First-principles data

| crystal | symmetry | case | theory | remark | result |
|---|---|---|---|---|---|
| Sr2Li2HfSe5 | C2/m | -1.5% biaxial strain in the (001) plane | PBEsol | - | energy relative to the unstrained cell 3.229 meV/atom; mean in-plane stress, positive in tension -1.480 GPa |
| BeTe | F-43m | +2.4% biaxial strain in the (110) plane | GFN1-xTB (tight binding) | - | energy relative to the unstrained cell 14.87 meV/atom; mean in-plane stress, positive in tension 4.497 GPa |
| AlN₄Sc₃ | Cmmm | -1.5% biaxial strain in the (001) plane | PBEsol | - | energy relative to the unstrained cell 7.650 meV/atom; mean in-plane stress, positive in tension -7.856 GPa |
| theta-aluminum oxide | C2/m | +1% biaxial strain in the (001) plane | LDA | - | energy relative to the unstrained cell 2.094 meV/atom; mean in-plane stress, positive in tension 3.981 GPa |
| Al₃Ga₂N₅ | I4/mmm | +1.2% shear strain between [110] and [001] | r2SCAN | - | energy relative to the unstrained cell 1.140 meV/atom; shear stress 3.440 GPa |
| MgN₄NiTh₂ | Pmm2 | +3% shear strain between [001] and [100] | HSE06 | - | energy relative to the unstrained cell 0.755 meV/atom; shear stress 0.534 GPa |
| Ge₃SiSn₄ | Cm | +1% uniaxial strain along [001] | r2SCAN+rVV10 | - | energy relative to the unstrained cell 0.887 meV/atom; uniaxial stress, positive in tension 1.004 GPa |
| Al₂In₄P₃Sb₃ | P3m1 | -0.8% uniaxial strain along [11-20] | PBEsol | - | energy relative to the unstrained cell 0.290 meV/atom; uniaxial stress, positive in tension -0.512 GPa |
| CN₂Si | Pmn2₁ | +2% biaxial strain in the (001) plane | r2SCAN | - | energy relative to the unstrained cell 9.561 meV/atom; mean in-plane stress, positive in tension 8.626 GPa |
| TaAs | I41md | +1.5% shear strain between [001] and [110] | vdW-DF2 | - | energy relative to the unstrained cell 0.900 meV/atom; shear stress 0.980 GPa |
| Ba₂LaO₆Ta | R-3 | -1% biaxial strain in the (0001) plane | PBEsol | - | energy relative to the unstrained cell 2.206 meV/atom; mean in-plane stress, positive in tension -2.210 GPa |
| 3R-molybdenum diselenide | - | +1.5% uniaxial strain along [1-100], other dimensions held | r2SCAN+D3(BJ) | - | energy relative to the unstrained cell 2.597 meV/atom; uniaxial stress, positive in tension 2.672 GPa |
| rhombohedral tricalcium silicate | R3m | -3.6% biaxial strain in the (10-10) plane | r2SCAN | - | energy relative to the unstrained cell 23.08 meV/atom; mean in-plane stress, positive in tension -7.901 GPa |
| Cd₂Mg₂SSe₃ | P3m1 | -1% biaxial strain in the (11-20) plane | r2SCAN | - | energy relative to the unstrained cell 1.172 meV/atom; mean in-plane stress, positive in tension -0.697 GPa |
| C₃SSe₂Y₆ | C2/m | +1.5% biaxial strain in the (001) plane | r2SCAN | - | energy relative to the unstrained cell 6.274 meV/atom; mean in-plane stress, positive in tension 3.316 GPa |
| rhombohedral BTO | - | +1.5% uniaxial strain along [11-20] | BEEF-vdW | - | energy relative to the unstrained cell 0.425 meV/atom; uniaxial stress, positive in tension 0.627 GPa |
| AlB3N4 | P-4m2 | -1.5% uniaxial strain along [110] | PET-OMat-S (machine-learned potential) | - | energy relative to the unstrained cell 2.443 meV/atom; uniaxial stress, positive in tension -7.125 GPa |
| Al₃InSb₄ | Pmm2 | +0.8% uniaxial strain along [100] | PBEsol | - | energy relative to the unstrained cell 0.430 meV/atom; uniaxial stress, positive in tension 0.565 GPa |
| w-boron nitride | P6₃mc | +2.4% uniaxial strain along [1-100], other dimensions held | r2SCAN | - | energy relative to the unstrained cell 9.491 meV/atom; uniaxial stress, positive in tension 21.74 GPa |
| S₂SeZn₃ | R3m | +4.5% biaxial strain in the (0001) plane, other dimensions held | optPBE-vdW | - | energy relative to the unstrained cell 35.80 meV/atom; mean in-plane stress, positive in tension 5.491 GPa |
| GePbSe₂Sn₂Te₂ | Pm | -0.8% biaxial strain in the (001) plane | r2SCAN+rVV10 | - | energy relative to the unstrained cell 0.915 meV/atom; mean in-plane stress, positive in tension -0.645 GPa |
| CdPbSb₄Sn₂ | I-4 | +1.6% biaxial strain in the (001) plane | PET-OMat-S (machine-learned potential) | - | energy relative to the unstrained cell 1.748 meV/atom; mean in-plane stress, positive in tension 0.447 GPa |
| HfO₈Sn₃ | P-4m2 | -0.5% uniaxial strain along [001] | r2SCAN | - | energy relative to the unstrained cell 0.157 meV/atom; uniaxial stress, positive in tension -0.720 GPa |
| zinc-blende aluminum antimonide | - | +2.4% biaxial strain in the (110) plane | LDA | - | energy relative to the unstrained cell 11.37 meV/atom; mean in-plane stress, positive in tension 2.634 GPa |
| titanium dioxide | Pna2₁ | +2% uniaxial strain along [010] | PET-OMAD-S (machine-learned potential) | - | energy relative to the unstrained cell 1.066 meV/atom; uniaxial stress, positive in tension 0.718 GPa |
| CdS₂SeZn₂ | C222 | +1.5% biaxial strain in the (001) plane, other dimensions held | r2SCAN | - | energy relative to the unstrained cell 4.445 meV/atom; mean in-plane stress, positive in tension 2.272 GPa |
| Pd₂Ti | I4/mmm | +1% uniaxial strain along [100] | r2SCAN | doubtful | energy relative to the unstrained cell -1.971 meV/atom |
| zinc-blende magnesium selenide | - | +1% biaxial strain in the (110) plane | PET-OMAD-S (machine-learned potential) | - | energy relative to the unstrained cell 1.040 meV/atom; mean in-plane stress, positive in tension 0.635 GPa |
| C54 titanium digermanide | Fddd | -0.5% biaxial strain in the (001) plane | PET-MAD-S 1.6 (machine-learned potential) | - | energy relative to the unstrained cell 0.355 meV/atom; mean in-plane stress, positive in tension -0.696 GPa |
| BeHSbSr | P3m1 | -1.5% uniaxial strain along [0001] | r2SCAN | - | energy relative to the unstrained cell 1.088 meV/atom; uniaxial stress, positive in tension -1.212 GPa |
| Zn2Cd4SeTe5 | P3m1 | +3% biaxial strain in the (0001) plane | Stillinger-Weber (force field) | - | energy relative to the unstrained cell 15.79 meV/atom; mean in-plane stress, positive in tension 2.649 GPa |
| zinc-blende cadmium sulphide | F-43m | +3% biaxial strain in the (111) plane | r2SCAN | - | energy relative to the unstrained cell 13.15 meV/atom; mean in-plane stress, positive in tension 2.874 GPa |